Simulation summary

r²SCAN predicts that Fe3Ni4Ir in C2/m has a plasma frequency ω_p of 4.82 eV, a square root of the mean-square Fermi velocity of 4.46 ×10⁵ m/s, a ρ·λ of 11.3 ×10⁻¹⁶ Ω m², a lowest free-carrier plasma energy of 4.70 eV, a max. plasma freq. of 4.94 eV and a product of bulk resistivity and mean free path (ρ_0λ) along the optimal axis of 10.4 ×10⁻¹⁶ Ω m².